First-principles data

V_Al in θ-alumina (charge -1, spin 1, on the Al site with 4 O at a mean 1.77 Å, about C2h symmetry, nucleus: Al with 4 O at 1.74 to 1.81 Å, 3.36 Å from the atom with the most spin, mean of 4 alike) was studied in PBEsol on HSE06 geometries (remark: the isotropic part lacks core polarization), where its ²⁷Al Fermi contact coupling A_iso equals -1.18 MHz and its ²⁷Al anisotropic hyperfine constant b (A∥ = a + 2b) equals 0.16 MHz.

Within hybrid DFT (HSE06), Ge_N in wurtzite aluminum nitride [P6_3mc, No. 186] (charge 0, spin 1/2, about C1 symmetry, nucleus: Al with 3 N at 1.85 to 1.88 Å and 1 Ge at 2.28 Å, 2.28 Å from the atom with the most spin) (remark: the isotropic part lacks core polarization) is found to have a ²⁷Al Fermi contact coupling A_iso of 106 MHz and a ²⁷Al anisotropic hyperfine constant b (A∥ = a + 2b) of 18.1 MHz.